{"formula": "LuTaO4", "sg": "Pnna", "xc": "DD-r²SCANH with spin-orbit coupling", "lowest direct band-to-band transition energy minus band gap in DD-r2SCANH [eV]": 0.08}
{"formula": "KMn2O3", "sg": "Immm", "xc": "r²SCAN+U", "remark": "the magnetic order is undecided", "maximum local magnetic moment [Bohr magnetons]": 3.71, "net magnetization [T]": 0.00, "magnitude of the spin polarisation P at the Fermi energy [%]": 0.0, "energy by which FM order is favored over the best competing order [meV per magnetic atom]": -1}